PbSb2O6-type calcium metaantimonate in P-31m; DFT (r2SCAN); formation energy -2.07 eV per atom
(2 0 -1)-oriented Sc2CoGeSi surface in C2/m; DFT (r2SCAN); WF 3.25 eV